* In₃Al₂GaSe₆ (Cm): PBE+D3(BJ) E_f -0.51 eV/atom
* ordered Mg₀.₅Zn₀.₅O (R3̄m), (112̄0) face, 7.6 Å film: GGA-PBE CBM depth below vacuum 3.90 eV
* ordered Sc₀.₅In₀.₅N, film with its surfaces parallel to the (112̄0) planes, about 7 Å thick: r²SCAN ionization potential 4.73 eV
* WTiMoS₆ (P3m1): r²SCAN+D3(BJ) a 3.218 Å, lattice constant c 18.22 Å
* 2H-WSSe: rev-vdW-DF2 hole conductivity effective mass (directional harmonic mean) 0.775 m_e
* ordered W₀.₅Mo₀.₅Te₂, Bi_Te center (next to 2 Mo and 1 W) in a sheet, 1 in 24: BLYP workfunction 4.54 eV
* AlBN2, (11-20) film, about 8 Å thick ({110} on the underlying cubic axes): GGA-PBEsol CBM depth below vacuum 2.65 eV
* inverse spinel magnesium gallium oxide (Imma), In_Ga center (6-fold site), 1 in 8: GGA-PBE (remark: doubtful: it includes the strain energy of another functional's geometry) substitution energy 1.26 eV
* gold (Au), Oᵢ× center, 27-atom cell, from the pure elements: MACE-MPA-0 (machine-learned potential) E_f 1.54 eV
* rocksalt germanium(II) telluride: WC density of states N(E) averaged over approximately E_F ± 0.4 eV 0.127 states/eV per atom
* KScHf₂O₆ (Pmm2): PW91 mean atomic volume 14.5 Å³/atom
* PdAuSn8, (010) film, about 12 Å thick (on the ordered crystal's own axes), with In for the outermost Sn: r²SCAN workfunction 4.07 eV
* Nb₄Te₃SSe₄, 2D form: DFT-LDA (remark: doubtful) workfunction 5.21 eV
* MgTaNbO₆ (P4̄2₁m), (100) face, 9.5 Å film: GGA-PBEsol ionization potential 7.99 eV
* BC8 germanium, (110) face, 9.7 Å film, hydrogen-capped: PET-MAD-S 1.6 (machine-learned potential) surface energy referenced to the bulk and molecular H₂ 0.464 J m-2
* PdSn (Pnma): rev-vdW-DF2 density of states N(E) averaged over approximately E_F ± 0.2 eV 0.240 states/eV per atom